Simulation summary

At the r²SCAN level, an isolated [111] wire in vacuum, 0.92 nm in diameter, of cubic iridium (Ir) (Fm-3m, cubic) (31 atoms in one repeat length) (remark: magnetic here, unlike the bulk, perhaps spuriously) shows an average relaxation-induced bond strain with respect to the ideal as-cut geometry of -2.0 % and a maximum internuclear distance across the wire of 8.0 Å. At the r²SCAN level, an isolated [100] wire in vacuum, 0.62 nm in diameter, of cubic molybdenum (Mo) (Im-3m, cubic) (6 atoms in one repeat length) shows an average relaxation-induced bond strain with respect to the ideal as-cut geometry of -4.3 % and a maximum internuclear distance across the wire of 4.7 Å.